DFT results

Compound  Case  Theory  Remark  Electron affinity (EA) [eV]
Sc2Sb2STe5  freestanding sheet  HSE06  doubtful  3.9
ScSbSe3  sheet  HSE06  doubtful  5.0